Relaxed structures from a DFT study of the reaction O-H* + SiMe3(NHSiMe3) → O-SiMe3* + SiMe3(NH2) (first ligand exchange) on hydroxylated monoclinic HfO2(-111), with 2.3 terminal OH and 2.3 bridging OH per nm²

They can include metastable forms and reference structures, such as a clean host or a free molecule. Learned potentials proposed many of the starting structures, and made any amorphous part.

A slab (C6H31Hf36NO78Si2), relaxed in r2SCAN+rVV10 with the first 45 atoms held:
154
Lattice="11.8704 0 0 -4.9449 11.0328 0 0 0 30" pbc="T T F"
H 5.751 0.775 6.004
H 0.148 4.439 6
H 6.411 8.122 6.001
O 6.536 0.742 6.556
O 0.933 4.409 6.553
O 7.196 8.091 6.554
H 7.313 2.317 6.789
H 1.708 5.995 6.787
H -3.897 9.674 6.787
O 7.827 3.063 7.194
O 2.221 6.74 7.193
O -3.384 10.418 7.194
O 10.59 0.437 7.717
O 4.985 4.115 7.717
O -0.62 7.793 7.717
O 4.18 0.523 7.891
O -1.425 4.201 7.891
O 4.84 7.878 7.891
O 1.743 1.992 8.309
Hf 9.5 2.307 8.263
O 8.008 5.67 8.308
Hf 3.895 5.984 8.263
O 2.403 9.348 8.307
Hf -1.71 9.662 8.263
Hf 6.26 0.164 8.485
O 8.253 0.694 8.528
Hf 3.756 2.563 8.468
Hf 0.655 3.841 8.484
O 2.648 4.372 8.528
Hf -1.849 6.241 8.467
Hf 6.92 7.519 8.484
O -2.957 8.05 8.527
Hf 4.416 9.918 8.467
Hf 0.508 0.409 8.787
Hf 6.774 4.087 8.787
Hf 1.168 7.764 8.787
O 5.817 2.115 9.188
O 0.213 5.793 9.187
O 6.478 9.47 9.187
O -0.555 2.245 9.378
O 5.71 5.923 9.378
O 0.105 9.6 9.378
O 8.502 3.201 9.729
O 2.897 6.879 9.728
O -2.708 10.556 9.728
O 3.699 2.767 10.434
O -1.902 6.446 10.432
O 4.361 10.124 10.437
O 6.616 0.147 10.788
O 1.011 3.826 10.787
O 7.271 7.513 10.793
O 0.205 0.297 10.94
O 6.468 3.978 10.946
O 0.866 7.654 10.938
Hf 5.493 1.978 11.295
Hf -0.111 5.655 11.293
Hf 6.149 9.333 11.301
Hf -0.267 2.276 11.544
Hf 0.391 9.633 11.539
O 4.223 0.413 11.612
O -1.378 4.09 11.612
Hf 5.991 5.965 11.584
O 4.881 7.769 11.606
O 9.629 1.677 11.676
Hf 8.511 3.494 11.743
O 4.021 5.355 11.689
O -1.59 9.039 11.67
Hf 2.914 7.17 11.756
Hf -2.7 10.85 11.751
Hf 8.368 0.115 11.99
Hf 2.757 3.79 11.986
Hf -2.849 7.478 11.977
O 8.04 5.479 12.33
O 1.772 1.791 12.354
O 2.429 9.147 12.352
O 7.239 1.948 12.501
O 1.634 5.629 12.506
O -3.982 9.307 12.524
O 4.542 2.992 12.848
O -1.051 6.687 12.84
O 5.212 10.345 12.867
O -0.273 2.532 13.573
O 5.986 6.246 13.615
O 0.368 9.886 13.569
O 8.816 3.523 13.898
O 3.213 7.204 13.939
O -2.411 10.876 13.919
O 2.42 3.649 14.085
O -3.167 7.343 14.074
O 3.08 11.018 14.086
Hf 1.469 1.678 14.509
Hf 7.744 5.356 14.461
Hf 2.125 9.03 14.487
O 5.595 1.389 14.746
O 0 5.072 14.724
Hf 7.594 1.934 14.783
Hf 4.492 3.205 14.812
Hf 1.994 5.609 14.78
Hf -1.105 6.885 14.801
O 6.251 8.744 14.848
Hf -3.623 9.276 14.801
Hf 5.148 10.567 14.84
O 6.511 3.771 14.943
O 0.247 0.091 15.011
Hf -1.257 3.476 15.023
O 0.901 7.453 15.007
Hf -0.605 10.825 15.029
Hf 4.986 7.145 15.193
O 9.656 1.586 15.39
O 4.054 5.232 15.37
O -1.556 8.928 15.421
O 3.884 9.021 15.546
O 3.256 1.654 15.576
O -2.326 5.335 15.555
O 0.415 2.718 16.101
O 6.826 6.33 16.068
O 1.073 10.078 16.089
H 7.373 7.079 16.421
H 0.93 3.471 16.491
H 1.586 10.825 16.485
O 7.296 1.408 16.739
O 1.7 5.052 16.727
O -3.872 8.65 16.763
H 5.844 4.14 17.103
H 2.51 4.991 17.239
H -3.035 8.62 17.238
H 6.02 10.019 17.219
H 4.397 10.843 17.225
H 8.082 1.445 17.29
H 4.132 3.802 17.532
H 5.985 7.526 17.664
H 2.075 8.34 17.744
N 4.991 7.312 17.79
C 5.14 10.301 17.813
C 5.103 4.146 17.901
C 2.515 8.779 18.639
Si 4.373 8.782 18.616
H 5.512 11.003 18.564
H 5.425 3.417 18.653
H 2.14 9.804 18.704
Si 5.025 5.8 18.777
H 7.455 5.811 19.118
H 2.568 5.792 19.217
H 2.137 8.236 19.507
C 3.475 5.718 19.823
C 6.594 5.861 19.792
H 3.457 4.738 20.31
H 6.692 6.761 20.397
C 5.004 8.908 20.382
H 6.088 9.042 20.4
H 6.652 4.996 20.458
H 3.408 6.474 20.604
H 4.565 9.812 20.817
H 4.753 8.077 21.039

A slab (C6H31Hf36NO78Si2), relaxed in r2SCAN+rVV10 with the first 45 atoms held:
154
Lattice="11.8704 0 0 -4.9449 11.0328 0 0 0 30" pbc="T T F"
H 5.751 0.775 6.004
H 0.148 4.439 6
H 6.411 8.122 6.001
O 6.536 0.742 6.556
O 0.933 4.409 6.553
O 7.196 8.091 6.554
H 7.313 2.317 6.789
H 1.708 5.995 6.787
H -3.897 9.674 6.787
O 7.827 3.063 7.194
O 2.221 6.74 7.193
O -3.384 10.418 7.194
O 10.59 0.437 7.717
O 4.985 4.115 7.717
O -0.62 7.793 7.717
O 4.18 0.523 7.891
O -1.425 4.201 7.891
O 4.84 7.878 7.891
O 1.743 1.992 8.309
Hf 9.5 2.307 8.263
O 8.008 5.67 8.308
Hf 3.895 5.984 8.263
O 2.403 9.348 8.307
Hf -1.71 9.662 8.263
Hf 6.26 0.164 8.485
O 8.253 0.694 8.528
Hf 3.756 2.563 8.468
Hf 0.655 3.841 8.484
O 2.648 4.372 8.528
Hf -1.849 6.241 8.467
Hf 6.92 7.519 8.484
O -2.957 8.05 8.527
Hf 4.416 9.918 8.467
Hf 0.508 0.409 8.787
Hf 6.774 4.087 8.787
Hf 1.168 7.764 8.787
O 5.817 2.115 9.188
O 0.213 5.793 9.187
O 6.478 9.47 9.187
O -0.555 2.245 9.378
O 5.71 5.923 9.378
O 0.105 9.6 9.378
O 8.502 3.201 9.729
O 2.897 6.879 9.728
O -2.708 10.556 9.728
O 3.699 2.774 10.436
O -1.9 6.446 10.431
O 4.362 10.128 10.436
O 6.616 0.151 10.788
O 1.015 3.826 10.79
O 7.27 7.512 10.791
O 0.206 0.298 10.94
O 6.466 3.978 10.948
O 0.866 7.653 10.94
Hf 5.49 1.981 11.298
Hf -0.107 5.653 11.29
Hf 6.148 9.334 11.3
Hf -0.265 2.277 11.543
Hf 0.392 9.635 11.538
O 4.221 0.412 11.606
O -1.376 4.089 11.608
Hf 5.99 5.966 11.585
O 4.878 7.77 11.599
O 9.631 1.678 11.679
Hf 8.512 3.494 11.742
O 4.019 5.357 11.697
O -1.587 9.035 11.673
Hf -2.699 10.847 11.749
Hf 2.913 7.172 11.757
Hf 8.367 0.117 11.989
Hf 2.758 3.79 11.998
Hf -2.851 7.476 11.973
O 8.044 5.478 12.326
O 2.428 9.153 12.348
O 1.773 1.788 12.354
O 7.239 1.95 12.501
O 1.632 5.629 12.516
O -3.982 9.306 12.52
O -1.051 6.672 12.838
O 4.534 2.982 12.857
O 5.212 10.345 12.867
O -0.266 2.543 13.575
O 6.001 6.265 13.609
O 0.37 9.896 13.567
O 8.825 3.524 13.897
O 3.212 7.223 13.937
O -2.409 10.87 13.914
O 2.406 3.643 14.106
O -3.163 7.346 14.069
O 3.084 11.024 14.086
Hf 1.478 1.667 14.499
Hf 7.742 5.358 14.459
Hf 2.126 9.039 14.485
O 5.601 1.387 14.759
Hf 7.595 1.936 14.787
Hf 4.491 3.203 14.826
O 0.009 5.077 14.787
Hf 2.019 5.623 14.785
Hf -1.106 6.89 14.792
O 6.252 8.746 14.847
Hf -3.623 9.274 14.799
Hf 5.15 10.568 14.84
O 6.517 3.769 14.933
O 0.248 0.091 15.007
Hf -1.259 3.476 15.019
O 0.896 7.462 14.994
Hf -0.603 10.825 15.034
Hf 4.985 7.15 15.196
O 4.073 5.229 15.287
O 9.666 1.591 15.398
O -1.553 8.927 15.422
O 3.885 9.028 15.546
O 3.253 1.638 15.575
O -2.328 5.339 15.554
O 0.424 2.702 16.116
O 6.829 6.329 16.065
O 1.074 10.076 16.095
H 7.374 7.077 16.421
H 0.982 3.397 16.513
H 1.587 10.823 16.489
O 7.307 1.407 16.743
O 1.869 5.276 16.787
O -3.867 8.648 16.76
H 5.679 4.017 17.052
H 1.047 5.536 17.211
H -3.03 8.62 17.233
H 6.018 9.986 17.228
H 4.394 10.809 17.236
H 8.096 1.437 17.289
H 3.885 3.941 17.379
N 4.951 7.261 17.744
H 5.956 7.444 17.664
H 2.065 8.319 17.743
C 4.884 4.085 17.797
C 5.135 10.259 17.82
H 5.063 3.304 18.543
C 2.507 8.749 18.642
Si 4.365 8.728 18.6
H 5.501 10.948 18.586
Si 4.938 5.72 18.705
H 2.141 9.777 18.716
H 7.385 5.668 18.938
H 2.54 5.69 19.199
H 2.132 8.2 19.506
C 6.554 5.71 19.649
C 3.439 5.673 19.818
H 3.454 4.714 20.343
H 6.62 4.82 20.279
H 6.698 6.584 20.285
H 6.126 8.932 20.34
C 5.04 8.808 20.352
H 3.371 6.46 20.566
H 4.622 9.705 20.821
H 4.802 7.962 20.995

A slab (C6H31Hf36NO78Si2), relaxed in r2SCAN+rVV10 with the first 45 atoms held:
154
Lattice="11.8704 0 0 -4.9449 11.0328 0 0 0 30" pbc="T T F"
H 5.751 0.775 6.004
H 0.148 4.439 6
H 6.411 8.122 6.001
O 6.536 0.742 6.556
O 0.933 4.409 6.553
O 7.196 8.091 6.554
H 7.313 2.317 6.789
H 1.708 5.995 6.787
H -3.897 9.674 6.787
O 7.827 3.063 7.194
O 2.221 6.74 7.193
O -3.384 10.418 7.194
O 10.59 0.437 7.717
O 4.985 4.115 7.717
O -0.62 7.793 7.717
O 4.18 0.523 7.891
O -1.425 4.201 7.891
O 4.84 7.878 7.891
O 1.743 1.992 8.309
Hf 9.5 2.307 8.263
O 8.008 5.67 8.308
Hf 3.895 5.984 8.263
O 2.403 9.348 8.307
Hf -1.71 9.662 8.263
Hf 6.26 0.164 8.485
O 8.253 0.694 8.528
Hf 3.756 2.563 8.468
Hf 0.655 3.841 8.484
O 2.648 4.372 8.528
Hf -1.849 6.241 8.467
Hf 6.92 7.519 8.484
O -2.957 8.05 8.527
Hf 4.416 9.918 8.467
Hf 0.508 0.409 8.787
Hf 6.774 4.087 8.787
Hf 1.168 7.764 8.787
O 5.817 2.115 9.188
O 0.213 5.793 9.187
O 6.478 9.47 9.187
O -0.555 2.245 9.378
O 5.71 5.923 9.378
O 0.105 9.6 9.378
O 8.502 3.201 9.729
O 2.897 6.879 9.728
O -2.708 10.556 9.728
O 3.7 2.766 10.434
O -1.906 6.447 10.433
O 4.362 10.129 10.439
O 6.618 0.147 10.792
O 1.009 3.824 10.784
O 7.272 7.511 10.788
O 0.206 0.298 10.941
O 6.47 3.976 10.94
O 0.865 7.655 10.939
Hf 5.494 1.976 11.296
Hf -0.113 5.654 11.294
Hf 6.146 9.337 11.305
Hf -0.266 2.276 11.546
Hf 5.995 5.959 11.548
Hf 0.393 9.633 11.545
O 4.225 0.413 11.615
O -1.381 4.091 11.612
O 4.881 7.769 11.608
O 9.629 1.679 11.685
Hf 8.512 3.494 11.748
O 4.022 5.357 11.678
O -1.587 9.038 11.676
Hf 2.906 7.169 11.753
Hf -2.698 10.851 11.752
Hf 8.369 0.114 12.001
Hf 2.755 3.795 11.985
Hf -2.85 7.476 11.982
O 8.034 5.476 12.343
O 1.773 1.793 12.356
O 2.43 9.147 12.357
O 7.24 1.949 12.507
O 1.629 5.624 12.5
O -3.977 9.307 12.517
O 4.549 3.002 12.846
O -1.056 6.684 12.845
O 5.209 10.345 12.874
O -0.268 2.549 13.573
O 5.991 6.244 13.577
O 0.375 9.888 13.576
O 8.802 3.538 13.91
O 3.199 7.187 13.917
O -2.402 10.88 13.921
O 2.428 3.658 14.084
O -3.178 7.341 14.083
O 3.082 11.011 14.102
Hf 1.472 1.685 14.512
Hf 7.74 5.36 14.489
Hf 2.127 9.026 14.502
O 5.596 1.39 14.739
O -0.007 5.075 14.739
Hf 7.592 1.936 14.796
Hf 4.495 3.208 14.808
Hf 1.989 5.602 14.807
Hf -1.108 6.888 14.808
O 6.263 8.754 14.814
Hf -3.616 9.286 14.798
Hf 5.148 10.57 14.857
O 0.249 0.099 14.993
Hf -1.259 3.475 15.028
O 6.506 3.777 14.987
O 0.902 7.448 15.01
Hf -0.596 10.825 15.037
Hf 5.002 7.145 15.067
O 9.659 1.594 15.372
O 4.07 5.241 15.393
O -1.548 8.924 15.412
O 3.902 8.985 15.55
O 3.263 1.662 15.576
O -2.342 5.344 15.569
O 0.413 2.715 16.1
O 6.712 6.362 16.08
O 1.081 10.068 16.102
H 0.931 3.464 16.501
H 7.238 7.102 16.468
H 1.593 10.815 16.504
O 7.301 1.378 16.735
O 1.714 5.009 16.73
O -3.858 8.696 16.762
H -3.018 8.644 17.229
H 6.086 10.28 17.226
H 4.318 10.713 17.209
H 8.08 1.386 17.297
H 2.499 4.957 17.285
H 4.718 5.024 17.718
C 5.222 10.613 17.817
H 6.571 8.143 18.126
H 10.418 0.565 18.213
H 7.786 5.464 18.181
H 2.682 8.587 18.161
N 5.74 7.895 18.663
C 4.574 5.166 18.792
H 3.571 5.571 18.964
C 3.023 8.919 19.145
Si 4.848 9.306 19.125
C 7.575 5.668 19.232
H 4.63 4.192 19.285
H 2.435 9.8 19.417
Si 5.854 6.354 19.468
H 8.331 6.364 19.606
H 7.688 4.732 19.785
H 2.782 8.133 19.867
C 5.346 10.024 20.781
H 6.422 10.209 20.82
H 4.84 10.98 20.941
C 5.513 6.531 21.302
H 4.523 6.948 21.501
H 5.088 9.371 21.616
H 5.55 5.548 21.78
H 6.25 7.169 21.794

A slab (C3H20Hf36O78Si), relaxed in r2SCAN+rVV10 with the first 45 atoms held:
138
Lattice="11.8704 0 0 -4.9449 11.0328 0 0 0 30" pbc="T T F"
H 5.751 0.775 6.004
H 0.148 4.439 6
H 6.411 8.122 6.001
O 6.536 0.742 6.556
O 0.933 4.409 6.553
O 7.196 8.091 6.554
H 7.313 2.317 6.789
H 1.708 5.995 6.787
H -3.897 9.674 6.787
O 7.827 3.063 7.194
O 2.221 6.74 7.193
O -3.384 10.418 7.194
O 10.59 0.437 7.717
O 4.985 4.115 7.717
O -0.62 7.793 7.717
O 4.18 0.523 7.891
O -1.425 4.201 7.891
O 4.84 7.878 7.891
O 1.743 1.992 8.309
Hf 9.5 2.307 8.263
O 8.008 5.67 8.308
Hf 3.895 5.984 8.263
O 2.403 9.348 8.307
Hf -1.71 9.662 8.263
Hf 6.26 0.164 8.485
O 8.253 0.694 8.528
Hf 3.756 2.563 8.468
Hf 0.655 3.841 8.484
O 2.648 4.372 8.528
Hf -1.849 6.241 8.467
Hf 6.92 7.519 8.484
O -2.957 8.05 8.527
Hf 4.416 9.918 8.467
Hf 0.508 0.409 8.787
Hf 6.774 4.087 8.787
Hf 1.168 7.764 8.787
O 5.817 2.115 9.188
O 0.213 5.793 9.187
O 6.478 9.47 9.187
O -0.555 2.245 9.378
O 5.71 5.923 9.378
O 0.105 9.6 9.378
O 8.502 3.201 9.729
O 2.897 6.879 9.728
O -2.708 10.556 9.728
O 3.7 2.767 10.435
O -1.906 6.449 10.435
O 4.358 10.119 10.436
O 6.615 0.148 10.787
O 1.008 3.827 10.786
O 7.273 7.503 10.79
O 0.206 0.299 10.939
O 6.472 3.977 10.939
O 0.865 7.654 10.939
Hf 5.492 1.976 11.297
Hf -0.116 5.655 11.297
Hf 6.149 9.333 11.301
Hf -0.268 2.277 11.544
Hf 5.998 5.953 11.547
Hf 0.394 9.633 11.548
O 4.225 0.414 11.615
O -1.382 4.091 11.614
O 4.887 7.767 11.627
O 9.626 1.682 11.677
O 4.02 5.359 11.674
O -1.582 9.036 11.683
Hf 8.511 3.493 11.751
Hf 2.905 7.172 11.751
Hf -2.698 10.85 11.751
Hf 8.362 0.118 11.991
Hf 2.756 3.797 11.984
Hf -2.85 7.474 11.991
O 1.773 1.795 12.351
O 8.039 5.471 12.357
O 2.431 9.146 12.358
O 7.237 1.949 12.508
O 1.63 5.629 12.503
O -3.97 9.307 12.502
O 4.554 3.007 12.849
O 5.209 10.368 12.849
O -1.061 6.679 12.852
O -0.272 2.547 13.573
O 5.985 6.189 13.58
O 0.392 9.909 13.576
O 8.802 3.526 13.92
O 3.196 7.196 13.919
O -2.408 10.886 13.923
O 2.427 3.66 14.082
O -3.195 7.33 14.099
O 3.088 11.01 14.09
Hf 1.474 1.684 14.502
Hf 7.742 5.35 14.509
Hf 2.126 9.034 14.514
O -0.006 5.066 14.749
O 6.244 8.739 14.705
O 5.598 1.393 14.754
Hf 7.594 1.923 14.81
Hf 4.499 3.211 14.812
Hf 1.987 5.6 14.808
Hf -1.111 6.888 14.816
Hf -3.613 9.285 14.801
Hf 5.152 10.56 14.819
O 0.242 0.098 14.975
Hf -1.258 3.468 15.035
O 6.513 3.77 15.022
Hf 5.002 7.146 15.022
O 0.904 7.447 15.005
Hf -0.599 10.819 15.043
O 9.669 1.573 15.393
O 4.061 5.245 15.41
O -1.532 8.912 15.352
O 3.263 1.668 15.57
O -2.342 5.334 15.576
O 3.918 9.005 15.574
O 0.415 2.7 16.104
O 6.685 6.4 16.11
O 1.077 10.064 16.103
H 0.932 3.451 16.504
H 7.204 7.122 16.52
H 1.597 10.812 16.503
O 7.329 1.31 16.733
O 1.703 4.999 16.733
O -3.892 8.891 16.745
H 8.127 1.247 17.265
H 2.494 4.956 17.277
H 11.065 0.386 17.361
H 5.225 9.884 17.649
H 2.109 0.633 17.78
C 6.017 10.549 18.02
Si -4.215 9.638 18.164
H -1.879 10.363 18.513
C -2.852 10.864 18.525
H 5.672 10.929 18.986
H 6.754 7.62 19.289
H 1.978 0.304 19.503
C 7.545 8.344 19.501
H -3.387 7.79 19.581
H 7.335 8.788 20.477

A slab (C3H20Hf36O78Si), relaxed in r2SCAN+rVV10 with the first 45 atoms held:
138
Lattice="11.8704 0 0 -4.9449 11.0328 0 0 0 30" pbc="T T F"
H 5.751 0.775 6.004
H 0.148 4.439 6
H 6.411 8.122 6.001
O 6.536 0.742 6.556
O 0.933 4.409 6.553
O 7.196 8.091 6.554
H 7.313 2.317 6.789
H 1.708 5.995 6.787
H -3.897 9.674 6.787
O 7.827 3.063 7.194
O 2.221 6.74 7.193
O -3.384 10.418 7.194
O 10.59 0.437 7.717
O 4.985 4.115 7.717
O -0.62 7.793 7.717
O 4.18 0.523 7.891
O -1.425 4.201 7.891
O 4.84 7.878 7.891
O 1.743 1.992 8.309
Hf 9.5 2.307 8.263
O 8.008 5.67 8.308
Hf 3.895 5.984 8.263
O 2.403 9.348 8.307
Hf -1.71 9.662 8.263
Hf 6.26 0.164 8.485
O 8.253 0.694 8.528
Hf 3.756 2.563 8.468
Hf 0.655 3.841 8.484
O 2.648 4.372 8.528
Hf -1.849 6.241 8.467
Hf 6.92 7.519 8.484
O -2.957 8.05 8.527
Hf 4.416 9.918 8.467
Hf 0.508 0.409 8.787
Hf 6.774 4.087 8.787
Hf 1.168 7.764 8.787
O 5.817 2.115 9.188
O 0.213 5.793 9.187
O 6.478 9.47 9.187
O -0.555 2.245 9.378
O 5.71 5.923 9.378
O 0.105 9.6 9.378
O 8.502 3.201 9.729
O 2.897 6.879 9.728
O -2.708 10.556 9.728
O 3.699 2.768 10.434
O -1.906 6.448 10.437
O 4.36 10.119 10.436
O 6.614 0.147 10.785
O 1.006 3.828 10.786
O 7.276 7.503 10.791
O 0.206 0.298 10.939
O 6.47 3.977 10.938
O 0.864 7.656 10.94
Hf 5.49 1.977 11.296
Hf -0.116 5.656 11.298
Hf 6.153 9.331 11.297
Hf -0.268 2.277 11.545
Hf 5.998 5.954 11.546
O 4.222 0.414 11.612
O -1.381 4.089 11.619
O 4.887 7.768 11.621
Hf 0.393 9.634 11.551
O 9.626 1.679 11.674
O 4.02 5.36 11.676
O -1.583 9.037 11.688
Hf 8.511 3.491 11.751
Hf 2.905 7.173 11.751
Hf -2.698 10.852 11.752
Hf 8.36 0.117 11.986
Hf 2.755 3.799 11.984
Hf -2.847 7.472 11.995
O 1.769 1.797 12.352
O 8.036 5.467 12.356
O 2.433 9.147 12.356
O 7.234 1.947 12.503
O 1.63 5.632 12.503
O -3.97 9.305 12.51
O 4.551 3.009 12.845
O 5.215 10.363 12.848
O -1.06 6.676 12.856
O -0.281 2.53 13.577
O 5.983 6.205 13.578
O 0.401 9.925 13.576
O 8.8 3.511 13.917
O 3.199 7.202 13.923
O -2.414 10.895 13.926
O 2.423 3.665 14.079
O -3.195 7.323 14.097
O 3.091 11.015 14.084
Hf 1.47 1.686 14.508
Hf 7.737 5.347 14.505
Hf 2.129 9.039 14.511
O 5.596 1.397 14.749
O 6.259 8.743 14.746
Hf 7.59 1.922 14.807
Hf 4.495 3.218 14.808
O -0.008 5.063 14.751
Hf 1.983 5.605 14.807
Hf -1.115 6.88 14.823
Hf -3.611 9.282 14.803
Hf 5.159 10.564 14.811
O 0.247 0.092 15.019
Hf -1.261 3.46 15.039
O 6.509 3.772 15.013
Hf 5.004 7.145 15.031
O 0.903 7.45 15.002
Hf -0.601 10.833 15.047
O -1.519 8.918 15.306
O 9.666 1.564 15.414
O 4.059 5.249 15.41
O 3.263 1.684 15.562
O -2.35 5.313 15.566
O 3.925 9.02 15.573
O 0.419 2.711 16.104
O 6.685 6.39 16.107
O 1.084 10.064 16.101
H 0.933 3.464 16.501
H 7.204 7.132 16.493
H 1.598 10.814 16.505
O 7.308 1.327 16.735
O 1.703 5.013 16.735
O -3.787 8.742 16.742
H 8.101 1.285 17.276
H 2.495 4.971 17.277
H -0.712 7.622 17.496
H 2.497 0.226 17.657
H -0.906 10.341 17.675
H -2.045 6.461 17.785
C -1.593 7.402 18.112
Si -2.832 8.812 18.077
C -1.897 10.443 18.136
H -1.213 7.236 19.125
H -1.704 10.762 19.164
H 7.358 7.736 19.536
C 7.917 8.675 19.561
H 7.19 9.491 19.577
H -3.395 8.706 20.499

A slab (C3H20Hf36O78Si), relaxed in r2SCAN+rVV10 with the first 45 atoms held:
138
Lattice="11.8704 0 0 -4.9449 11.0328 0 0 0 30" pbc="T T F"
H 5.751 0.775 6.004
H 0.148 4.439 6
H 6.411 8.122 6.001
O 6.536 0.742 6.556
O 0.933 4.409 6.553
O 7.196 8.091 6.554
H 7.313 2.317 6.789
H 1.708 5.995 6.787
H -3.897 9.674 6.787
O 7.827 3.063 7.194
O 2.221 6.74 7.193
O -3.384 10.418 7.194
O 10.59 0.437 7.717
O 4.985 4.115 7.717
O -0.62 7.793 7.717
O 4.18 0.523 7.891
O -1.425 4.201 7.891
O 4.84 7.878 7.891
O 1.743 1.992 8.309
Hf 9.5 2.307 8.263
O 8.008 5.67 8.308
Hf 3.895 5.984 8.263
O 2.403 9.348 8.307
Hf -1.71 9.662 8.263
Hf 6.26 0.164 8.485
O 8.253 0.694 8.528
Hf 3.756 2.563 8.468
Hf 0.655 3.841 8.484
O 2.648 4.372 8.528
Hf -1.849 6.241 8.467
Hf 6.92 7.519 8.484
O -2.957 8.05 8.527
Hf 4.416 9.918 8.467
Hf 0.508 0.409 8.787
Hf 6.774 4.087 8.787
Hf 1.168 7.764 8.787
O 5.817 2.115 9.188
O 0.213 5.793 9.187
O 6.478 9.47 9.187
O -0.555 2.245 9.378
O 5.71 5.923 9.378
O 0.105 9.6 9.378
O 8.502 3.201 9.729
O 2.897 6.879 9.728
O -2.708 10.556 9.728
O 3.708 2.786 10.427
O -1.911 6.451 10.434
O 4.372 10.134 10.442
O 6.622 0.14 10.8
O 1.007 3.84 10.773
O 7.285 7.525 10.805
O 0.201 0.291 10.949
O 6.469 3.979 10.938
O 0.862 7.663 10.946
Hf 5.497 1.975 11.29
Hf -0.112 5.655 11.282
Hf 6.155 9.336 11.298
Hf -0.269 2.285 11.537
Hf 5.998 5.966 11.546
O 4.221 0.416 11.557
O -1.389 4.084 11.587
O 4.881 7.77 11.568
Hf 0.377 9.642 11.597
O 9.633 1.658 11.711
O 4.037 5.372 11.708
O -1.6 9.036 11.692
Hf -2.69 10.871 11.738
Hf 8.511 3.48 11.755
Hf 2.903 7.187 11.758
Hf 8.353 0.101 12.003
Hf 2.76 3.813 11.965
Hf -2.848 7.469 12.007
O 1.77 1.827 12.312
O 8.022 5.456 12.352
O 2.416 9.152 12.376
O 7.229 1.943 12.51
O 1.631 5.643 12.494
O -3.972 9.321 12.577
O 4.548 2.988 12.834
O -1.074 6.641 12.835
O 5.193 10.254 12.893
O -0.262 2.586 13.557
O 6.028 6.353 13.585
O 0.366 9.94 13.622
O -2.335 10.956 13.838
O 8.813 3.507 13.92
O 3.23 7.212 13.925
O 2.448 3.698 14.053
O -3.215 7.316 14.104
O 3.087 11.025 14.099
Hf 1.498 1.726 14.461
Hf 7.763 5.354 14.491
Hf 2.089 9.059 14.522
Hf -3.521 9.381 14.746
O 0.24 0.151 14.814
O 5.563 1.389 14.825
Hf 7.561 1.91 14.817
Hf 4.506 3.224 14.792
O 0.02 5.036 14.763
Hf 2.006 5.617 14.806
Hf -1.102 6.834 14.789
Hf 5.175 10.583 14.839
Hf -1.251 3.447 15.041
O 6.51 3.771 14.954
O 0.917 7.431 14.998
Hf 5.022 7.169 15.074
O -1.503 8.793 15.176
O 6.403 8.816 15.177
Hf -0.714 10.827 15.195
O 9.678 1.552 15.428
O 4.087 5.289 15.431
O 3.933 9.022 15.544
O 3.249 1.768 15.572
O -2.343 5.295 15.588
O 0.434 2.677 16.1
O 6.707 6.272 16.101
O 1.049 10.053 16.142
O -2.603 10.425 16.442
H 0.953 3.43 16.49
H 1.564 10.793 16.548
O 1.736 4.981 16.728
O 7.328 1.364 16.763
H 1.908 0.148 16.856
H 8.141 1.315 17.272
H 2.538 4.92 17.252
Si 6.834 6.314 17.753
H -3.519 8.298 17.827
H -2.624 6.776 17.933
H 5.182 8.186 17.91
H 4.365 6.613 18.034
H 6.085 3.97 18.088
H 7.837 4.082 18.063
C 5.265 7.172 18.317
C 8.336 7.291 18.253
C 6.93 4.58 18.416
H 8.388 7.399 19.34
H 5.236 7.274 19.405
H 6.952 4.57 19.509
